Within DFT-HSE06, F interstitial in a monoclinic HfO2(010) stack sandwiched between TiN(001) electrodes, with 7.5 more O atoms per nm² (electrode side of interface 1, 2.4 Å from the interface, 9.4×10¹³ /cm²) (remark: one site in one model; the defect moves or rebonds away from this site) is found to have a Bader effective charge of the F atom (negative = electrons gained) of -0.89 e.
Substitutional F on the Te site in BiSbTe3 [P2/m] (ordered alloy, 1e site, first shell of 2 Sb and 4 Bi atoms, mean neighbour distance 3.23 Å) was studied in r2SCAN+rVV10, where its QTAIM charge of the F atom with the defect in the +1 charge state equals -0.80 e and its QTAIM charge of the F atom with the defect in the -1 charge state equals -0.82 e.